DFT results

Within PBEsol, interstitial H at the coincidence interface of CoAl(110) with Si-terminated 3C-SiC(111) (one solute atom per 0.90 nm², matched at 8:11 surface cells, rotated by 12.4°, SiC strained by 3.1% and -3.3%) (remark: not checked against measurements; an idealized interface, with no sites tried inside the SiC; the host has moments that may be an artifact; the interface was relaxed in a higher electronic state) is found to have a minimum segregation energy over all sites, referenced to an interstitial site in bulk CoAl (negative = attractive) of -0.98 eV.